Calculated properties

r2SCAN+rVV10 run on clean (110) surface of molybdenum, reaction Mo(CO)6 → Mo(CO)5* + CO*, lateral cell area: 1.12 nm² finished: dTS(Mo–C) of the bond cleaved in the reaction = 2.70 Å, minimum possible magnitude of the transition state's imaginary frequency = 92 cm⁻¹, ΔZPE‡ relative to the separated reactants = -0.12 eV